DFT results

Within WC, Ag$_{3}$K$_{2}$CsC$_{6}$ (space group C2/m) (remark: doubtful: it includes the strain energy of another functional's geometry) is found to have an energy of mixing ΔE$_{mix}$ (reference states: CsAgC$_{2}$ and KAgC$_{2}$, both in space group P4/mmm) of 12.29 meV per atom.